Computed values

InGaZnO4 in a low-density amorphous state at 4.75 g/cm³, Ga atom (neighbours O at 1.84, 1.84, 1.84 and 1.88 Å; nearest metal In at 2.94 Å; 4.23 Å from the defect) at an O vacancy holding one H (charge 0; as H on metal; the missing O was bonded to 2 In and 1 Ga; nearest metals Ga at 1.8 Å, In at 2.2 Å, In at 2.4 Å, Ga at 3.3 Å and Zn at 3.3 Å) by r²SCAN (remark: a learned potential made the glass; it may ionize in a larger cell; this form is never the stable one in HSE06) -> s-orbital spin population in the atom's PAW sphere 0.012 electrons, p-projected spin density integrated over the atomic PAW sphere 0.009 electrons, d-orbital spin population in the atom's PAW sphere 0.001 electrons